Computed values

compound; space group; system; theory; result
ordered PtSSe₀.₅Te₀.₅; Cm, No. 8; -3% uniaxial strain along [100]; LDA; "first-shell Te bond distance (max.) 2.635 Å; mean transverse strain ε_trans 0.649 %"
WMo2VTe8; Pm; +1.2% biaxial strain in the (001) plane; PBE+D3(BJ); "first-shell Te bond distance (max.) 2.832 Å; ε_⊥ (normal to the (001) plane) -0.900 %"
WMo3Te8; Pmm2; -1% uniaxial strain along [100]; rev-vdW-DF2; "first-shell Te bond distance (max.) 2.736 Å; mean transverse strain ε_trans 0.200 %"
ordered Cd₀.₇₅Hg₀.₂₅Te; Cm, No. 8; -1.5% biaxial strain in the (010) plane; PBEsol; "first-shell Te bond distance (max.) 2.814 Å; ε_⊥ (normal to the (010) plane) 1.638 %"
SnTeO₄; Cmmm, No. 65; at 15 GPa; PBEsol; "first-shell Te bond distance (max.) 2.128 Å; relative volume change -7.169 %"
CdHg₂Te₃; C2, No. 5; +3% uniaxial strain along [100]; PBE; "first-shell Te bond distance (max.) 2.976 Å; mean transverse strain ε_trans -1.285 %"
AgInSeTe; I2₁2₁2₁, No. 24; -; PBE; first-shell Te bond distance (max.) 2.830 Å
ordered InTe₀.₅S₀.₅; Fmmm, No. 69; +1% biaxial strain in the (001) plane; r²SCAN; "first-shell Te bond distance (max.) 2.827 Å; ε_⊥ (normal to the (001) plane) -0.715 %"
WMoTe4; P21/m; +3.6% uniaxial strain along [100]; PBE+D3(BJ); "first-shell Te bond distance (max.) 2.868 Å; mean transverse strain ε_trans -1.149 %"
Ge₂Bi₂Te₅; Cm, No. 8; -3% uniaxial strain along [010]; PBEsol; "first-shell Te bond distance (max.) 3.323 Å; mean transverse strain ε_trans 0.306 %"
Ru2CTe; Pmn21; +0.8% biaxial strain in the (001) plane; PBE; "first-shell Te bond distance (max.) 3.068 Å; ε_⊥ (normal to the (001) plane) -1.056 %"
CdIn₂Se₂Te₂; C2, No. 5; -1.5% uniaxial strain along [100]; PBE; "first-shell Te bond distance (max.) 2.854 Å; mean transverse strain ε_trans 0.395 %"
ordered MoS₁.₅Te₀.₅; Imm2, No. 44; at 6 GPa; PBE+D3(BJ); "first-shell Te bond distance (max.) 2.678 Å; relative volume change -8.570 %"
Sn₆SSe₃Te₂; C2/m, No. 12; -1.2% biaxial strain in the (001) plane; r²SCAN; "first-shell Te bond distance (max.) 3.149 Å; ε_⊥ (normal to the (001) plane) 0.997 %"
ordered InSe₀.₁₂₅S₀.₁₂₅Te₀.₇₅; Cmm2, No. 35; at 1 GPa; r²SCAN; "first-shell Te bond distance (max.) 2.826 Å; relative volume change -3.943 %"
Pb₄SnS₂Te₃; C2/m, No. 12; -1% biaxial strain in the (001) plane; PBEsol; "first-shell Te bond distance (max.) 3.259 Å; ε_⊥ (normal to the (001) plane) 0.624 %"
InSbTe₃; Immm, No. 71; at 6 GPa; PBE; "first-shell Te bond distance (max.) 3.190 Å; relative volume change -10.16 %"
Ge2TeSe; Pmc21; -1.2% uniaxial strain along [100]; rev-vdW-DF2; "first-shell Te bond distance (max.) 2.823 Å; mean transverse strain ε_trans 0.472 %"
CdZn3STe3; Pm; +2% biaxial strain in the (001) plane; PBE; "first-shell Te bond distance (max.) 2.879 Å; ε_⊥ (normal to the (001) plane) -1.775 %"
Pb8Se7Te; C2/m; -1% biaxial strain in the (100) plane; r²SCAN; "first-shell Te bond distance (max.) 3.191 Å; ε_⊥ (normal to the (100) plane) 1.034 %"
ordered Cd₀.₈Zn₀.₂Te; Imm2, No. 44; -2% biaxial strain in the (001) plane; r²SCAN; "first-shell Te bond distance (max.) 2.834 Å; ε_⊥ (normal to the (001) plane) 2.552 %"
manganese telluride (MnTe); Cmcm, No. 63; -2.4% uniaxial strain along [010]; PBEsol; "first-shell Te bond distance (max.) 2.795 Å; mean transverse strain ε_trans 1.231 %"
ordered ZnSe₀.₅Te₀.₅; P2, No. 3; +2.4% biaxial strain in the (100) plane; PBEsol; "first-shell Te bond distance (max.) 2.698 Å; ε_⊥ (normal to the (100) plane) -2.040 %"
BeGeCTe; I212121; -2.4% uniaxial strain along [100]; r²SCAN; "first-shell Te bond distance (max.) 2.592 Å; mean transverse strain ε_trans 0.843 %"
ordered MoSe₀.₇₅Te₁.₂₅; Pm, No. 6; +2% biaxial strain in the (001) plane; PBE+D3(BJ); "first-shell Te bond distance (max.) 2.833 Å; ε_⊥ (normal to the (001) plane) -2.363 %"
InTe; C2/m; -0.75% biaxial strain in the (001) plane; PBE+D3(BJ); "first-shell Te bond distance (max.) 2.917 Å; ε_⊥ (normal to the (001) plane) 1.490 %"
ordered GeSb₂Se₀.₅Te₃.₅; Cm, No. 8; -0.8% uniaxial strain along [010]; r2SCAN+rVV10; "first-shell Te bond distance (max.) 3.327 Å; mean transverse strain ε_trans 0.279 %"
GeSc₂Se₂Te₂; Pmm2, No. 25; +0.75% biaxial strain in the (010) plane; PBE; "first-shell Te bond distance (max.) 2.984 Å; ε_⊥ (normal to the (010) plane) -0.202 %"
rhodium ditelluride (RhTe₂); Pnnm, No. 58; -; PBEsol; first-shell Te bond distance (max.) 2.963 Å
NbW₃Se₅Te₃; Cm, No. 8; +1% biaxial strain in the (100) plane; PBE+D3(BJ); "first-shell Te bond distance (max.) 2.726 Å; ε_⊥ (normal to the (100) plane) -0.552 %"
Pb₃CdSn₂Te₆; Amm2, No. 38; -2% biaxial strain in the (100) plane; PBE; "first-shell Te bond distance (max.) 3.294 Å; ε_⊥ (normal to the (100) plane) 0.329 %"
ordered Cd₀.₂₅Hg₀.₇₅S₀.₂₅Te₀.₇₅; Pmm2, No. 25; +2.25% uniaxial strain along [100]; PBE; "first-shell Te bond distance (max.) 2.903 Å; mean transverse strain ε_trans -0.764 %"